First-principles data

[PET-OMat-S (machine-learned potential)] cubic ordered GaSb₀.₇₅P₀.₂₅ (space group P4̄3m): excess enthalpy over a mechanical mixture of F4̄3m GaSb and F4̄3m GaP = 44.76 meV per atom